First-principles data

Mo3AlC2 (P63/mmc) | LDA (VWN) | DOS within ~0.4 eV of EF: 0.720 states/eV per atom
cubic TaPd12 (Im-3) | r2SCAN (remark: without LO-TO splitting) | ω_max(Γ): 219 cm^-1